potassium tetrabromoaluminate (KAlBr4) (Pnna), evaluated at temperature T = 300 K / r²SCAN+rVV10 / median mean free path of heat-carrying phonons 4.9 nm / median vg of heat-carrying phonons 1.1 km/s / median lifetime of heat-carrying phonons 4.1 ps
manganese scandium hafnium sulfide (MnSc2HfS6) (R3), evaluated at temperature T = 300 K / r2SCAN meta-GGA / median mean free path of heat-carrying phonons 37 nm / median vg of heat-carrying phonons 2.6 km/s / median lifetime of heat-carrying phonons 12 ps
calcium aluminum nitride (Ca3AlN3) (P2_1/c), evaluated at temperature T = 300 K / r2SCAN meta-GGA / median mean free path of heat-carrying phonons 19 nm / median vg of heat-carrying phonons 3.5 km/s / median lifetime of heat-carrying phonons 4.8 ps
B5 Ba1 F3 O7 (Cmc2_1), evaluated at temperature T = 300 K / r2SCAN meta-GGA / median mean free path of heat-carrying phonons 2.0 nm / median vg of heat-carrying phonons 2.0 km/s / median lifetime of heat-carrying phonons 1.0 ps
Al6 Cd4 O12 Te1 (I-43m), evaluated at temperature T = 300 K / r2SCAN meta-GGA / median mean free path of heat-carrying phonons 140 nm / median vg of heat-carrying phonons 2.3 km/s / median lifetime of heat-carrying phonons 41 ps
strontium bismuth fluoride (SrBiF7) (P2_1/m), evaluated at temperature T = 300 K / r2SCAN meta-GGA / median mean free path of heat-carrying phonons 1.8 nm / median vg of heat-carrying phonons 1.5 km/s / median lifetime of heat-carrying phonons 1.3 ps
strontium manganese tin oxide (Sr2MnSn2O8) (C2/m), evaluated at temperature T = 300 K / r²SCAN+U / median mean free path of heat-carrying phonons 79 nm / median vg of heat-carrying phonons 3.1 km/s / median lifetime of heat-carrying phonons 24 ps
Er2 O4 Se1 Si1 (Pbcm), evaluated at temperature T = 300 K / r2SCAN meta-GGA / median mean free path of heat-carrying phonons 16 nm / median vg of heat-carrying phonons 2.2 km/s / median lifetime of heat-carrying phonons 7.6 ps
As1 Be1 Ge1 P1 (Cc), evaluated at temperature T = 300 K / r2SCAN meta-GGA / median mean free path of heat-carrying phonons 410 nm / median vg of heat-carrying phonons 3.3 km/s / median lifetime of heat-carrying phonons 110 ps
CsErZnSe3 (Cmcm), at 300 K / r²SCAN+rVV10 / median mean free path of heat-carrying phonons 16 nm / median vg of heat-carrying phonons 1.5 km/s / median lifetime of heat-carrying phonons 11 ps
RbDy(SO4)2 (Pnna), at 300 K / r2SCAN meta-GGA / median mean free path of heat-carrying phonons 17 nm / median vg of heat-carrying phonons 2.0 km/s / median lifetime of heat-carrying phonons 8.1 ps
lanthanum bismuth sulfide (LaBiS3) (P2_1/m), evaluated at temperature T = 600 K / r²SCAN+rVV10 / median mean free path of heat-carrying phonons 8.3 nm / median vg of heat-carrying phonons 1.9 km/s / median lifetime of heat-carrying phonons 4.2 ps